According to r2SCAN, CaTiRh (P4/nmm) has a Ca 3d projected DOS at the Fermi level (states/eV per Ca atom) of 0.55, a Ti 3d projected DOS at the Fermi level (states/eV per Ti atom) of 1.94 and a Rh 4d projected DOS at the Fermi level (states/eV per Rh atom) of 0.34.

According to r2SCAN+rVV10, NaK3Cs2Br6 (C2/m) has a formation energy per atom of -1.92 eV atom⁻¹.